| Crystal | Symmetry | System | Method | Remark | Result |
|---|---|---|---|---|---|
| GaPO2S2 | P1 | - | HSE06 | - | theoretical electronic band gap 4.3 eV |
| CrSe2 | P-3m1 | - | rVV10 | - | cell volume per atom 21 Å³/atom |
| Ba3CaH4N4 | I4mm | - | r2SCAN | doubtful | hole effective mass (harmonic mean over directions) 0.911 mₑ |
| B3PAsSb | Cm | +1.6% uniaxial strain along [100], other dimensions held | DD-RSH-CAM | - | theoretical direct gap Eg,dir 1.547 eV |
| GaAl2In2BAs6 | Cm | - | r2SCAN+D3(BJ) | - | theoretical electronic band gap 0.5 eV |
| L12 Pt3Sn | - | (001) in-plane biaxial strain of +1% | HSE06 | - | theoretical electronic band gap 0.0 eV |
| In3GaAs2NSb | Cm | - | AM05 | doubtful: it includes the strain energy of another functional's geometry | E_f 0.0 eV atom⁻¹ |
| BeCu2SiSe4 | I-42m | - | SCAN | - | cell volume per atom 20 Å³/atom |
| PbSiS4 | I-4 | - | r2SCAN | - | hole effective mass (harmonic mean over directions) 0.760 mₑ |
| CuGa2AsS2 | I-4m2 | - | PBEsol+D3(BJ) | - | C44 47.86 GPa; Poisson's ratio (Hill) 0.316; longitudinal wave velocity of the polycrystalline aggregate 5.288 km/s; polycrystalline shear wave velocity 2.741 km/s; ΘD (elastic) 339.4 K |
| YBi3Se4F4 | P3m1 | - | rVV10 | - | hole effective mass (harmonic mean over directions) 1.312 mₑ; Hill-averaged shear modulus GH 15.30 GPa; VRH-averaged elastic modulus E 39.04 GPa; C11 96.23 GPa; C12 37.84 GPa; C13 19.14 GPa |
| NiAs-type CrSe | - | - | BEEF-vdW | not the ground state | net magnetic moment μ 2.0 μ_B/atom |